Formula	Symmetry	System	Method	Remark	Computed band gap [eV]	measured
Sc₂RuCo₃	R3̄m, #166	-	HISS	-	0.00	-
ScGa3Al2N6	P-4m2	-	HSE06	-	3.65	-
BaMg2InGa	Fmm2	-	PBEsol	-	0.00	-
Au₃Sn₆BiSb₂	C2/m, #12	uniaxial [001] strain of +1.5%, laterally clamped	HISS	-	0.00	-
BaAg₂TiF₈	P2/m, #10	under 8 GPa pressure	LDA	-	1.38	-
Sc₂SnAs	R3̄m, #166	-	PBEsol	-	0.00	-
ScCo₂Sn	Fm3̄m, #225	(001)-plane biaxial strain: -1.5%	PBEsol+DMFT	-	0.00	-
thortveitite-type In₂Si₂O₇	-	-	DD-PBE0	doubtful: the step to a band edge, which was taken from another method's bands, may not hold here	6.19	-
NbZrCN	R3m, #160	-	PBEsol+SOC	-	0.00	-
Ga2PSb	Pmc21	-	HSE06	-	0.85	-
Ge2STe	Cm	+1% biaxial strain in the (001) plane	r2SCAN0	-	1.40	-
Cu3TaS2Te2	Cmm2	-	HSE06	-	1.95	-
TaNb2Ru2N5	P3m1	-	HSE06	-	0.00	-
CdHgZn₅S₇	R3m, #160	-	CAM-B3LYP	-	4.59	-
Mg₂Os₂P	P4/mbm, #127	-	HSEsol	-	0.00	-
Ti₁₀CdIn	C2/m, #12	-2% [100] uniaxial strain	PBEsol	-	0.00	-
V₂Te	P4/nmm, #129	-	HSE03+SOC	-	0.00	-
RuCo₃Al₄	P4/mmm, #123	-	OFR2	-	0.00	-
CdMg₄SeTe₄	I4/mmm, #139	under 4 GPa pressure	PBEsol+SOC	-	0.00	-
SnTi₃CGe₃	P3m1, #156	-	AM05	-	0.00	-
LaNiGe₃	I4mm, #107	-	mBEEF	-	0.00	-
YIr₂Zn	R3m, #160	-	r2SCAN	-	0.00	-
LuGa₂Ge₂	I4/mmm, #139	same cell size and shape as LaGa₂Ge₂	r2SCAN	-	0.00	-
HfZrO4	I-4m2	+0.75% biaxial strain in the (001) plane	HSE06	-	5.61	-
Al5N2P3	R3m	on the lattice of Ga5N2P3	N12-SX	-	0.99	-
LiAgIn₂Se₂S₂	C2, #5	-	AM05	-	1.09	-
MnOs₂Al₃	Cmmm, #65	-	HISS	-	0.00	-
Mg₂ZnCd₂S₂Te₃	Cm, #8	-	evGW0@r2SCAN	-	2.15	-
SrMoF₆	I4/m, #87	+2% [110] uniaxial strain	optB88-vdW	-	0.00	-
GaSbTa₂O₈	P2, #3	-	DD-r2SCANH	-	3.60	-
Si	Ia3̄, #206	+2.4% [111] uniaxial strain	LDA	-	0.00	unstrained Si (BC8, Ia-3): band gap = 0.03 eV (direct)
PdIn	Pm-3m	-	HSEsol	-	0.00	band gap = 0 eV (B2, a metal, no gap)